{"compound": "Pd2InSb", "space_group": "Pmn21", "method": "PBE", "D(E) averaged from about 0.2 eV below to about 0.2 eV above EF [states/eV per atom]": 0.285}
{"compound": "L12 Ni3Pt", "method": "PBE", "net spin moment [μB/atom]": 0.59, "expt.": "saturation moment per atom = 0.415 μB (Cu3Au type, 0 K, ordered state)"}
{"compound": "Cu3Co", "space_group": "Fm-3m", "method": "PBE", "remark": "not the ground state", "D(E) averaged from about 0.2 eV below to about 0.2 eV above EF [states/eV per atom]": 1.438, "average band velocity magnitude at EF [10⁵ m/s]": 1.860, "spin polarization near the Fermi level [%]": -76.12, "c11 [GPa]": 141.7, "c12 [GPa]": 142.3, "c44 [GPa]": 104.1}
{"compound": "BAs", "space_group": "P63/mmc", "method": "rev-vdW-DF2", "lattice parameter along the a axis [Å]": 3.392, "theoretical density [g/cc]": 3.846, "⟨dNN⟩ [Å]": 1.958, "smallest first-neighbour distance of arsenic [Å]": 1.958, "largest As–ligand distance in the first coordination shell [Å]": 1.958, "expt.": "BAs (F-43m): density = 5.22 g/cm³"}